DFT results

1. ordered In0.5Ga0.5Se, point defect Pb_In in a sheet, sublattice concentration 1/8: r2SCAN meta-GGA (remark: doubtful) E_vac − E_CBM 4.34 eV
2. (10-10)-oriented w-boron nitride surface [P63mc], film thickness 8.8 Å: GGA-PBE E_vac − E_CBM 2.59 eV [observed: BN (cubic, F-43m): electron affinity = -0.3 eV]